gas-phase dissociative ionization e⁻ + TaCl5(NHMe2) → TaCl4(NHMe2)⁺ + Cl + 2 e⁻; r²SCAN-D4//ωB97X-D3(BJ) (remark: not checked against measurements); minimum energy thermochemically required for the reaction at 0 K 10.25 eV
the gas-phase dissociative ionization e⁻ + HfCpH2 → HfH2 + Cp⁺ + 2 e⁻; r²SCAN-D4//ωB97X-D3(BJ) (remark: not checked against measurements); minimum energy thermochemically required for the reaction at 0 K 12.91 eV
the gas-phase dissociative ionization e⁻ + RuCl2 → RuCl + Cl⁺ + 2 e⁻; CCSD(T)//ωB97X-D3(BJ) (remark: not checked against measurements); minimum energy thermochemically required for the reaction at 0 K 16.95 eV
electron-impact fragmentation of ZrCl<sub>4</sub>(NH<sub>3</sub>) gas into the cation ZrCl<sub>3</sub>(NH<sub>3</sub>)⁺ and the atomic anion Cl⁻; PBE0-D3(BJ)//ωB97X-D3(BJ) (remark: not checked against measurements); minimum energy thermochemically required for the reaction at 0 K 7.40 eV
gas-phase dissociative ionization e⁻ + Ta(NEt2) → Ta⁺ + NEt2 + 2 e⁻; CCSD(T)//ωB97X-D3(BJ) (remark: not checked against measurements; an atom's spin-orbit lowering may be too small); minimum energy thermochemically required for the reaction at 0 K 11.17 eV
gas-phase dissociative electron attachment e⁻ + Me2C=CH2 → CH3CCH2⁻ + CH3, parent molecule: isobutene; B2GP-PLYP-D3(BJ)//ωB97X-D3(BJ) (remark: not checked against measurements); minimum energy thermochemically required for the reaction at 0 K 3.57 eV
gas-phase EI fragmentation pathway HfClBr<sub>3</sub> + e⁻ → HfClBr<sub>2</sub> + Br⁺ + 2e⁻; CCSD(T)//ωB97X-D3(BJ) (remark: not checked against measurements); minimum energy thermochemically required for the reaction at 0 K 16.18 eV
the gas-phase dissociative electron attachment e⁻ + TiCl2Br → TiCl2 + Br⁻; ωB97M-V//ωB97X-D3(BJ) (remark: not checked against measurements); minimum energy thermochemically required for the reaction at 0 K 0.40 eV
gas-phase ion-pair formation e⁻ + IrMeCl2 → IrCl2⁻ + CH3⁺ + e⁻; r²SCAN-D4//ωB97X-D3(BJ) (remark: not checked against measurements); minimum energy thermochemically required for the reaction at 0 K 9.63 eV
H-loss channel forming AlHBr⁻ in DEA to gaseous AlH<sub>2</sub>Br; ωB97M-V//ωB97X-D3(BJ) (remark: not checked against measurements); minimum energy thermochemically required for the reaction at 0 K 1.81 eV
TeO + O⁻ channel of DEA to gaseous TeO<sub>2</sub>; PBE0-D3(BJ)//ωB97X-D3(BJ) (remark: not checked against measurements); minimum energy thermochemically required for the reaction at 0 K 2.14 eV
the gas-phase ion-pair formation e⁻ + WOCl2 → WCl2⁺ + O⁻ + e⁻; PBE0-D3(BJ)//ωB97X-D3(BJ) (remark: not checked against measurements; a ground state's spin is unsure); minimum energy thermochemically required for the reaction at 0 K 14.14 eV